compound; symmetry; method; result
hexagonal Sr-Pd-Al compound SrPd2Al; P63/mmc; r2SCAN meta-GGA; "zz component of the Sr electric-field-gradient tensor in its principal axis system -7.70 ×10²¹ V/m²; EFG asymmetry parameter η at the Sr site 0.00; Sr quadrupolar coupling magnitude 56.8 MHz; highest Sr NQR frequency 9.46 MHz; zz component of the Pd electric-field-gradient tensor in its principal axis system 5.62 ×10²¹ V/m²; EFG asymmetry parameter η at the Pd site 0.00"
SrFeAl11; C2/m; r2SCAN meta-GGA; "plasma frequency ωp 4.04 eV; r.m.s. Fermi speed 5.30 ×10⁵ m/s; resistivity–mean free path product (ρλ) 18.0 ×10⁻¹⁶ Ω m²; minimum plasma frequency 2.81 eV; largest principal plasma frequency 4.59 eV; resistivity scaling figure of merit ρλ for the best axis 14.4 ×10⁻¹⁶ Ω m²"